First-principles data

We ran r²SCAN on tetragonal TiMnCo2Ir2In2 (space group P-4m2) and found that its field gradient Vzz (Ir) is -5.39 ×10²¹ V/m², its field gradient's asymmetry (Ir) is 0.89, its quadrupole coupling size (Ir) is 106 MHz and its highest NQR line (Ir) is 59.8 MHz.
We ran r²SCAN on monoclinic HgZnP2O7 (space group C2) and found that its field gradient Vzz (Hg) is 33.8 ×10²¹ V/m², its field gradient's asymmetry (Hg) is 0.22, its quadrupole coupling size (Hg) is 317 MHz and its highest NQR line (Hg) is 160 MHz.
When tetragonal HfV2Pd9 (space group P4/mmm) is calculated with r²SCAN, the field gradient Vzz (V) is -0.28 ×10²¹ V/m² and the field gradient's asymmetry (V) is 0.00.
We ran r²SCAN+rVV10 on K4AuOCl (space group Cmcm) and found that its field gradient Vzz (Au) is 0.59 ×10²¹ V/m², its field gradient's asymmetry (Au) is 0.61, its quadrupole coupling size (Au) is 7.80 MHz and its highest NQR line (Au) is 4.14 MHz.
We ran r²SCAN on hexagonal SrAg2Au3 (space group P6/mmm) and found that its field gradient Vzz (Au) is -20.8 ×10²¹ V/m², its field gradient's asymmetry (Au) is 0.78, its quadrupole coupling size (Au) is 275 MHz and its highest NQR line (Au) is 151 MHz.
We ran r²SCAN on monoclinic Ca4IrGa (space group C2/c) and found that its field gradient Vzz (Ir) is -37.9 ×10²¹ V/m², its field gradient's asymmetry (Ir) is 0.00, its quadrupole coupling size (Ir) is 748 MHz and its highest NQR line (Ir) is 374 MHz.
We ran r²SCAN on orthorhombic V12Rh3Pt (space group Pmmm) and found that its field gradient Vzz (Pt) is -0.27 ×10²¹ V/m² and its field gradient's asymmetry (Pt) is 0.65.
When rhombohedral AuScSe2 (space group R-3m) is calculated with r²SCAN+rVV10, the field gradient Vzz (Au) is -40.6 ×10²¹ V/m², the field gradient's asymmetry (Au) is 0.00, the quadrupole coupling size (Au) is 537 MHz and the highest NQR line (Au) is 269 MHz.